DFT results

At the GGA-PBEsol level, Au2CuSn3 (space group P-3m1) (+1.5% uniaxial strain along [0001]) shows a density of states within about 0.4 eV of the Fermi energy of 0.347 states/eV per atom, an energy relative to the unstrained structure of 1.982 meV per atom and a σ$_{uniaxial}$ (tensile > 0) of 1.980 GPa.